Computed values

Task: estimate the r²SCAN+D3(BJ)-ATM result for KCuS [Pnma].
Answer: calculated width of the largest electronic gap close to EF 1.922 eV and calculated HOMO-LUMO energy gap ΔEHL 1.922 eV

Q: What does OFR2 give for ZrTi6Sn3Si [R3m]?
A: The cell volume per atom is 18.1 Å³/atom.

Task: estimate the r²SCAN result for La3NiIr2Zn3 [P-62m].
Answer: formation energy from the elements -0.59 eV per atom

Task: estimate the HSE06 result for Cs2Rb2AgAu3S2Se2 [P1] (remark: doubtful: the cells may differ in a second way, such as a distortion that only some of them made, so their differences needn't come from the stated change).
Answer: ρ_calc 4.810 g/cm3

Task: estimate the PET-OMat-S+D3(BJ) (machine-learned potential) result for an Al atom occupying a Ga lattice site (site 3 of 4) in ordered GaP0.125As0.875 [P2] (1/16 substitution).
Answer: substitutional energy -0.26 eV

Q: What does r²SCAN+SOC give for the (001) surface of Nb5Ru6Pt [Immm] (19.0 Å film) (remark: doubtful: it includes the strain energy of another functional's geometry)?
A: The surface energy σ is 2.62 J/m^2.

Q: What does r²SCAN give for the (10-10) facet of ZrIrP [P-62m] (film 22.1 angstroms in thickness)?
A: The E_vac − EF is 3.25 eV.

Q: What does HSEsol give for NaFeP [P4/nmm]?
A: The calculated band gap is 0.00 eV.

Task: estimate the LDA result for the (100) facet of TiRh5 [Cmmm] (film 5.7 angstroms in thickness) (remark: doubtful: it includes the strain energy of another functional's geometry).
Answer: surface energy σ 3.17 J/m^2

Q: What does r²SCAN give for Bi6As2SbS11 [P1] (near pair) (remark: doubtful: the cells may differ in a second way, such as a distortion that only some of them made, so their differences needn't come from the stated change)?
A: The calculated width of the largest electronic gap close to EF is 0.655 eV and the calculated HOMO-LUMO energy gap ΔEHL is 0.655 eV.

Task: estimate the HSEsol result for a neutral W vacancy defect (next to 3 Ta and 5 W) in TaW4Mo [P-3m1] (supercell size: 36 atoms).
Answer: electronic DOS in a window of about ±0.4 eV centered on the Fermi energy 0.377 states/eV per atom

Task: estimate the PET-OMat-S (machine-learned potential) result for a neutral Mo vacancy in W2MoCo3 [Pmm2] (36-atom cell, from the pure elements).
Answer: formation energy 2.08 eV

Q: What does MACE-MPA-0 (machine-learned potential) give for V8W [I4/mmm]?
A: The K0 is 197 GPa.

Q: What does PBEsol give for the (010) facet of Cs2SiH2F4 [C2/m] (film 5.9 angstroms in thickness)?
A: The calculated band gap is 4.07 eV.

Task: estimate the r²SCAN result for a Ga atom occupying an In lattice site (site 4 of 4) in In4AlAsSb4 [P1] (1/12 substitution).
Answer: substitutional energy 0.02 eV

Q: What does r²SCAN give for neutral interstitial Ti in LaTi2Ir2 [I4/mmm] (supercell size: 25 atoms)?
A: The electronic DOS in a window of about ±0.4 eV centered on the Fermi energy is 0.781 states/eV per atom.

Q: What does optPBE-vdW give for ScAuZnIn [F-43m]?
A: The electronic DOS in a window of about ±0.4 eV centered on the Fermi energy is 0.362 states/eV per atom.

Q: What does PBEsol give for a neutral Sc vacancy in ScTaRuIr [F-43m] (32-atom cell)?
A: The electronic DOS in a window of about ±0.4 eV centered on the Fermi energy is 0.750 states/eV per atom.

Task: estimate the optB88-vdW result for YIr2Si2 [Cmme].
Answer: electronic DOS in a window of about ±0.4 eV centered on the Fermi energy 0.478 states/eV per atom

Task: estimate the r²SCAN result for the (110) facet of Rb2VF2Cl4 [C2/m] (film 16.8 angstroms in thickness).
Answer: electron affinity 5.23 eV

Q: What does r²SCAN give for ScRhCuSi2 [I-4m2]?
A: The electronic DOS in a window of about ±0.2 eV centered on the Fermi energy is 0.593 states/eV per atom.

Task: estimate the HSE06 result for a Se atom occupying a S lattice site (next to 3 Mo) in WMo3S4Te4 [P-6m2] (1/16 substitution) (remark: doubtful: it includes the strain energy of another functional's geometry).
Answer: substitutional energy 0.12 eV

Q: What does PBEsol+DMFT give for a neutral O vacancy defect (site 6 of 8) in NbTi3O8 [Cm] (supercell size: 36 atoms)?
A: The largest paramagnetic-state d-shell local moment at long times is 0.179 Bohr magnetons and the largest instantaneous d-shell moment m_inst is 1.436 Bohr magnetons.

Task: estimate the AM05 result for Pb3Ti2SnO9 [Cm].
Answer: hole effective mass (harmonic mean over directions) 0.649 m_0

Task: estimate the r²SCAN result for a (110) film of Mg3Zn2In (about 9 Å thick (on the ordered crystal's own axes)).
Answer: E_vac − EF 3.77 eV

Q: What does HISS give for the (010) surface of Cu2GeS2Se [Imm2] (16.8 Å film)?
A: The calculated band gap is 1.15 eV.

Task: estimate the r²SCAN result for a neutral In interstitial in In2AlAsSb2 [I-4m2] (30-atom cell, from the pure elements).
Answer: formation energy 2.33 eV

Q: What does HSEsol give for the (11-20) facet of MgSc2MnO6 [R-3] (film 5.3 angstroms in thickness)?
A: The IP is 7.18 eV.

Task: estimate the HSE06 result for the (110) facet of W2IrRh [P4/mmm] (film 3.9 angstroms in thickness) (remark: doubtful).
Answer: electronic DOS in a window of about ±0.2 eV centered on the Fermi energy 0.716 states/eV per atom

Q: What does v2-sregTM give for the (100) facet of ZrRuPdGa [I-4m2] (film 6.3 angstroms in thickness)?
A: The electronic DOS in a window of about ±0.2 eV centered on the Fermi energy is 0.794 states/eV per atom.

Task: estimate the PET-OMAD-S (machine-learned potential) result for a neutral Ge vacancy in Ba2CuGeSi2 [Fmmm] (24-atom cell, from the pure elements).
Answer: formation energy 2.23 eV

Task: estimate the r²SCAN result for a neutral Sn vacancy (3-fold site) in Sn2OF2 [C2/m] (30-atom cell, from the pure elements) (remark: doubtful: it includes the strain energy of another functional's geometry).
Answer: formation energy 2.85 eV